When a near-interface O vacancy with added NH, for a-HfO<sub>2</sub> on a-InGaZn<sub>4</sub>O<sub>7</sub> (distance from interface 1 into the amorphous InGaZn<sub>4</sub>O<sub>7</sub>: 0.6 Å) is calculated with TASK (remark: one site in one model; a metastable level in HSE06; the passivant doesn't stay bonded at the defect; the same calculation in HSE06 missed its lab check), the ε(+3/+2) − E<sub>VBM</sub>, a-InGaZn<sub>4</sub>O<sub>7</sub> is 1.05 eV.
When O vacancy with added N near the amorphous Al<sub>2</sub>O<sub>3</sub>/amorphous InGaZn<sub>4</sub>O<sub>7</sub> interface (distance from interface 1 into the amorphous Al<sub>2</sub>O<sub>3</sub>: 0.7 Å) is calculated with HSE06 hybrid DFT (remark: one site in one model; the glass itself may hold the carrier; this method missed its lab check), the ε(+1/0) − E<sub>VBM</sub>, a-InGaZn<sub>4</sub>O<sub>7</sub> is 0.44 eV and the ε(0/-1) − E<sub>VBM</sub>, a-InGaZn<sub>4</sub>O<sub>7</sub> is 2.23 eV.